First-principles data

Within GGA-PBEsol, tetragonal CdZr₃ (I4/mmm, tetragonal) is found to have an average volume per atom of 21 Å3/atom.
monoclinic ordered GaAs₀.₂₅P₀.₂₅Sb₀.₅ (C2/m, monoclinic) (1 + 1 superlattice) was studied in HSE (remark: doubtful: it includes the strain energy of another functional's geometry), where its formation energy from the elements equals 0.0 eV per atom.
Ba2SnPbO6 (P4/mmm) (2 + 2 superlattice) was studied in r2SCAN+rVV10, where its formation energy from the elements equals -2.3 eV per atom.
Within optB86b-vdW, Cr6SnGe (P-3m1) (2 + 2 superlattice) is found to have a formation energy from the elements of 0.2 eV per atom.
Within r²SCAN, monoclinic VFe₂Ni₂ (C2/m, monoclinic) (remark: not the ground state; doubtful) is found to have a N(E) within ~0.4 eV of E_F of 0.844 states/eV per atom, a spin polarisation near the Fermi level of -34.58 % and a largest atomic spin magnetic moment of 2.675 μ_B.
MgFePd2 (Pmmm) was studied in PET-OMat-S (machine-learned potential) (remark: not the ground state), where its Voigt–Reuss–Hill shear modulus equals 40.06 GPa, its Hill Young's modulus E_H equals 108.0 GPa, its max. Γ phonon freq. (computed cell) equals 281.4 cm-1, its isotropic Poisson ratio (VRH) equals 0.348, its polycrystalline longitudinal elastic wave velocity v_l equals 4.617 km/s and its aggregate shear-wave velocity V_S equals 2.229 km/s.
Within r²SCAN, cubic Cr₆CoRh (Pm-3, cubic) (1 + 1 superlattice) is found to have an average volume per atom of 12 Å3/atom.
Within MACE-MPA-0 (machine-learned potential), trigonal MnCdSe₂ (P-3m1, trigonal) (3 + 3 superlattice) (remark: not the ground state) is found to have a formation energy from the elements of -0.4 eV per atom.
Sr2Mg2BiSb (I4mm) (1 + 1 superlattice) was studied in PET-OMat-S (machine-learned potential), where its θ_D^el equals 221.7 K.
Within SevenNet-l3i5 (machine-learned potential), fluorite-type purple plague is found to have an incompressibility of 103 GPa.
TiFe2Al (P4/mmm) was studied in r²SCAN, where its formation energy from the elements equals -0.2 eV per atom.
Within r2SCAN+rVV10, Cs2Tl2NiPdSe4 (Pmn21) (2 + 2 superlattice) is found to have an electron effective mass m* of 0.59 m_0.
tetragonal NiPtZn₆ (P4/mmm, tetragonal) (1 + 1 superlattice) was studied in vdW-DF3-opt2, where its average volume per atom equals 13 Å3/atom.
Within PET-OMat-S (machine-learned potential), orthorhombic RuPtCuAl₃ (Cmmm, orthorhombic) (2 + 2 superlattice) is found to have a formation energy from the elements of -0.7 eV per atom.
Cu3Ag3Sn2 (Pmm2) (1 + 1 superlattice) was studied in GGA-PBEsol, where its formation energy from the elements equals 0.0 eV per atom.
trigonal MnFeW₂P₄ (P-3m1, trigonal) (1 + 1 superlattice) was studied in PET-OMat-S (machine-learned potential), where its average volume per atom equals 13 Å3/atom.
rhombohedral Cu₃Ni₃Li₂ (R-3m, rhombohedral) (1 + 1 superlattice) was studied in GGA-PBEsol, where its N(E) within ~0.4 eV of E_F equals 0.829 states/eV per atom.
orthorhombic CsScCdS₃ (Cmcm, orthorhombic) was studied in r²SCAN, where its onset energy of strong light absorption (abs. coeff. 10/μm) equals 3.047 eV, its R at 589 nm equals 19.21 %, its index of refraction at 589 nm equals 2.560, its k (589 nm) equals 0.000, its index of refraction at 193 nm equals 1.869 and its k (193 nm) equals 1.277.
ZnCrN2 (P63mc) was studied in r²SCAN, where its volumetric mass density equals 6.515 g/cm³, its average distance from each atom to its closest neighbor equals 1.937 Å, its lattice parameter a equals 2.767 Å, its cell parameter along the c axis equals 11.18 Å and its average distance from Cr to its 6 nearest neighbors equals 1.985 Å.
MgZnPb2Bi4 (P4/mmm) (1 + 1 superlattice) was studied in HSE (remark: doubtful: it includes the strain energy of another functional's geometry), where its formation energy from the elements equals 0.1 eV per atom.
Within r²SCAN, orthorhombic ordered Ba₀.₅Sr₀.₅FeCoP₂ (C222, orthorhombic) (1 + 1 superlattice) is found to have a formation energy from the elements of -0.8 eV per atom.
Within r²SCAN, HgGeS (Pmmn) (remark: doubtful: it relaxed to a cell whose proportions differ from the given one's by over 8%) is found to have an average volume per atom of 25 Å3/atom.
monoclinic MgPb₂SnSe₂S₂ (Cm, monoclinic) (1 + 1 superlattice) was studied in r²SCAN, where its formation energy from the elements equals -0.8 eV per atom.
monoclinic PNBrCl (Cm, monoclinic) (1 + 1 superlattice) was studied in HSE06+D3, where its calculated band gap equals 5.3 eV.